Computed values

β-Si3N4(0001) with 6.0 NH2 and 6.0 NH per nm², etch step (*N)2SiF2 + PF5(g) → (*N)SiF3 + *N(PF4) (PF5 breaking the Si-N back bond; once the site has reacted with 1 HF; the site also has a dative bond to *NH2), 1.50 nm² cell by r2SCAN+rVV10 → ΔZPE for reactant adsorption 0.01 eV, change in zero-point energy from the separated reactants to the product 0.05 eV
clean GaAs(001)-c(4×4)β, reaction NH2N(CH3)2(g) → NH2* + N(CH3)2* (dissociative adsorption) at the two atoms of one dimer (bare As and bare As), the dimer is the middle one of its block, 1.28 nm² cell by r2SCAN+rVV10 → zero-point correction to E_ads before reaction 0.04 eV
α-AlF3(01-12) at its fivefold site, ligand transfer F* + HI → I* + HF, which hands I to a top Al atom (originally bonded to 5 F), 1.92 nm² cell by r2SCAN+rVV10 → ΔZPE of adsorption before reaction 0.05 eV, ZPE(separated products) − ZPE(separated reactants) 0.05 eV
LiF(100), ligand transfer F* + Ga(CH3)3 → CH3* + GaF(CH3)2, which hands CH3 to a top Li atom (originally bonded to 5 F), surface area of 1.18 nm² per cell by r2SCAN+rVV10 → ΔZPE of adsorption before reaction 0.01 eV
α-cristobalite SiO2(101) with a single-silanol density of 4.9 nm⁻², reaction La-O-H* + SiH3(NiPr2) → La-O-SiH3* + HNiPr2 (next cycle's ligand exchange; following O-H* + LaCp3 → O-La(C5H5)2* + CpH and then O-La(C5H5)2* + H2O → O-La(C5H5)(OH)* + CpH and then O-La(C5H5)(OH)* + H2O → O-La(OH)2* + CpH; the grafted La is bonded to two O and two OH of the surface), in-plane supercell area of 1.63 nm² by r2SCAN+rVV10 (remark: the reference surface relaxed to a lower form; the starting fragment isn't quite the equation's) → zero-point correction to the adsorption energy of the unreacted molecule -0.01 eV, ΔE_ZPE of reaction, separated products minus separated reactants 0.01 eV
OH-terminated Si(111) (one OH per top-layer Si), etch step (*Si)3Si(OH) + HBr(g) → (*Si)3SiBr + H2O(g) (HBr replacing OH), simulation cell of 1.15 nm² by r2SCAN+rVV10 (remark: a proton is already shared or passed in the adsorbed state) → ΔZPE for reactant adsorption 0.11 eV
YF3(010), ligand transfer F* + TiCl4 → Cl* + TiFCl3, which hands Cl to a top Y atom (originally bonded to 8 F), 1.66 nm² cell by r2SCAN+rVV10 → ΔZPE of adsorption before reaction 0.03 eV, ZPE(separated products) − ZPE(separated reactants) 0.00 eV
bare Pt(111), reaction BH3 → BH2* + H* (dissociative adsorption), 1.07 nm² cell by r2SCAN+rVV10 (remark: its electronic state is in doubt) → zero-point correction to E_ads before reaction -0.01 eV
hydroxylated anatase TiO2(001) surface with a terminal OH density of 4.7 nm⁻², reaction O-H* + ZrCp(NMe2)3 → O-Zr(C5H5)(NMe2)2* + HNMe2 (first ligand exchange), A = 1.28 nm² per surface cell by r2SCAN+rVV10 (remark: a more strongly bound state lies off this path; an electron probably moves on adsorption; charge probably enters the slab's conduction band, so it's sensitive to the k-mesh and method; the surface has already gained unpaired spins) → zero-point correction to E_ads before reaction -0.01 eV